When ilmenite-type MnSnO3 is calculated with r²SCAN+U+rVV10, the formation enthalpy is -2.0 eV/atom. When LuAl7Si16O40(O2)4 (P1) is calculated with HSE06 hybrid DFT, the theoretical energy gap including spin-orbit interaction is 5.57 eV. We ran r2SCAN meta-GGA on K5CuSb2 (R-3m) and found that its modulus of rigidity (G) is 6 GPa and its Young's modulus (Y) is 15 GPa. We ran optB88-vdW on Ge3Te4 (R-3m) and found that its formation enthalpy is -0.1 eV/atom.